Crystal	Symmetry	System	Method	Remark	Result
Sc4HfCN4	R-3m	-	r2SCAN meta-GGA	-	formation energy -1.81 eV per atom
Sc2MgO	R-3m, #166	carbon in an interstitial position	r2SCAN meta-GGA	with one O atom pushed out of its site, with the framework broken	binding energy of one added C atom 1.48 eV
NaInSe2	R-3m, #166	-	r2SCAN+rVV10	-	magnetic moment 0.00 μB per atom
Ti3Ru	Immm	(010) surface	DFT-LDA	-	work function 4.67 eV
Ag5Zn8	I-43m	(411) surface	r2SCAN meta-GGA	-	surface energy 1.08 J/m²
PrMg2Au4	I4/mmm	-	r2SCAN meta-GGA	-	density 11.62 g/cm³; energy above competing phases -11 meV/atom; states at Fermi level 0.42 per eV per atom
Cd16Zn16TeSe31	Imm2, #44	-	HSEsol	-	volume 25.2 Å³ per atom
Hg8Cd7WTe8S8	P1, #1	-	r2SCAN+rVV10	-	density 6.72 g/cm³; energy above competing phases 194 meV/atom; cohesive energy 2.42 eV/atom
orthorhombic LaScO3	Pnma	-	an estimate of Ce³⁺'s light (r2SCAN+U ΔSCF and a learned potential's force constants, scaled to measurement)	-	estimated energy of Ce³⁺'s 5d-4f emission 3.37 eV
Sb4Te2S	R-3m	-	r2SCAN+D4	-	volume 30.8 Å³ per atom
(110)-oriented SrAu11Ga surface	C2/m, #12	-	r2SCAN meta-GGA	-	adsorption energy of whole H2O in r2SCAN -0.89 eV
Mo2CoB2	Immm, #71	-	r2SCAN meta-GGA	-	magnetic moment 0.00 μB per atom
Zr4TaAl3	I4/mcm	-	r2SCAN meta-GGA	-	formation energy -0.41 eV per atom
(001)-oriented ThSnTe surface	P4/nmm, #129	-	r2SCAN+rVV10	-	surface energy 0.51 J/m²
Ag16HfSn7Te16Se8	Pm, #6	-	r2SCAN+rVV10	-	shear modulus 11 GPa; Young's modulus 30 GPa
IrNb15N16	Cm, #8	without spin polarization	r2SCAN meta-GGA	-	density 8.76 g/cm³; cohesive energy 6.77 eV/atom; states at Fermi level 0.159 per eV per atom
Zr2B	P-6m2, #187	-	r2SCAN meta-GGA	-	formation energy -0.51 eV per atom
(10-11)-oriented HfTi2 surface	P6/mmm, #191	-	r2SCAN meta-GGA	-	adsorption energy of whole H2O in r2SCAN -1.08 eV
(110)-oriented Sc2HfSe4 surface	Cmmm, #65	-	r2SCAN meta-GGA	-	surface energy 0.69 J/m²
Mg3Ni4Si4N3	I4/mmm	-	r2SCAN meta-GGA	-	shear modulus 63 GPa; Young's modulus 166 GPa
ordered Mg1.875Cd0.125TaN3	P1, #1	-	r2SCANh	-	formation energy -1.22 eV per atom
Co5Al4Si	P4/mmm, #123	-	r2SCAN meta-GGA	-	formation energy -0.52 eV per atom
Pd7Ag2	P-31m	-	r2SCAN meta-GGA	-	bulk modulus 163 GPa
monoclinic YO(OH)	-	-	r2SCAN meta-GGA	-	magnetic moment 0.00 μB per atom